Calculated properties

InO2Sn [R-3m] | HISS+SOC | density of states N(E) averaged over approximately EF ± 0.2 eV: 0.107 states/eV per atom
RuNiPt2 [Fm-3m] | LDA (VWN) | density of states N(E) averaged over approximately EF ± 0.2 eV: 1.422 states/eV per atom | Fermi-surface average of vF: 2.519 10⁵ m/s | DOS spin polarization near EF: -15.07 % | maximum spin magnetic moment on a single atom: 0.969 Bohr magnetons
AuTiZn4 [P6/mmm], keeping the ZrAuZn4 lattice | rMS-RPBEl (remark: doubtful: the cell isn't fully relaxed) | density of states N(E) averaged over approximately EF ± 0.2 eV: 0.520 states/eV per atom
HfCu [P4/nmm], on the lattice of HfPd | SOGGA | density of states N(E) averaged over approximately EF ± 0.2 eV: 0.550 states/eV per atom | Fermi-surface average of vF: 4.525 10⁵ m/s
InRu2Y3 [P4/mmm] | PBEsol | density of states N(E) averaged over approximately EF ± 0.2 eV: 0.534 states/eV per atom
La2InSi2 [Immm] | r2SCAN | density of states N(E) averaged over approximately EF ± 0.2 eV: 0.573 states/eV per atom | Drude plasma energy ħω_p averaged over directions: 3.396 eV | ρ × λ (directional average): 21.38 10⁻¹⁶ Ω m²
Rh5W3 [Amm2], pressure: 6 GPa | optB88-vdW | density of states N(E) averaged over approximately EF ± 0.2 eV: 0.779 states/eV per atom
GaPd2Zr [Fm-3m] | r2SCAN | density of states N(E) averaged over approximately EF ± 0.2 eV: 0.638 states/eV per atom | Fermi-surface average of vF: 4.061 10⁵ m/s
rock-salt TaC [Fm-3m], +3% uniaxial strain along [111], other dimensions held | r2SCAN | density of states N(E) averaged over approximately EF ± 0.2 eV: 0.310 states/eV per atom | Fermi-surface average of vF: 9.667 10⁵ m/s | total energy per atom referenced to zero strain: 17.11 meV/atom | stress along the uniaxial loading direction (positive for tension): 16.30 GPa
RuCu3Al4 [P4/mmm] | optB86b-vdW | density of states N(E) averaged over approximately EF ± 0.2 eV: 0.264 states/eV per atom
ScTeY [P4/nmm] | PBEsol (remark: doubtful: the average over energy may be far from the value at the Fermi level itself, and can even change the other way) | density of states N(E) averaged over approximately EF ± 0.2 eV: 0.907 states/eV per atom
V3Rh2Pt [P4/mmm] | LDA | density of states N(E) averaged over approximately EF ± 0.2 eV: 1.078 states/eV per atom